Computed values

Compound, Case, Method, Remark, Result
hydroxylated (111)-oriented slab of bixbyite In2O3 with 3.4 bridged OH groups per nm², "N atom (in C12H33HfN4; bonded to 2 C and Hf; N-C 1.47 Å, N-Hf 2.11 Å) of reacted Hf(NEtMe)4 (turned into C12H33HfN4 (with H from the slab, on O)), coverage = 0.56/nm2", r²SCAN+rVV10, other products may be lower, perpendicular height above the outermost heavy atom of the adsorbate-free substrate 1.0 angstrom
F_O in amorphous In-Ga-Zn-O (In:Ga:Zn = 1:1:4), "at an O site with original Zn–O bond lengths of 1.99, 2.03, 2.04 and 2.09 Å", HSE06 (relaxed in HSE06), a learned potential made the glass; not checked against measurements; one site in one model, "Fermi level, counted upwards from the conduction band minimum, at which the ion takes two electrons and parts into a neutral O vacancy and a distant ion (charge +1) 0.78 eV"